La3Co3Sb (P63/m), Ge substituting for Sb, 1 in 4 by PBEsol+DMFT => largest lasting moment of a d shell in the paramagnet 0.695 μB, largest instantaneous moment of a d shell 1.567 μB
cubic MgV4S8 (F-43m) by PBEsol+DMFT => largest lasting moment of a d shell in the paramagnet 1.033 μB, largest instantaneous moment of a d shell 1.998 μB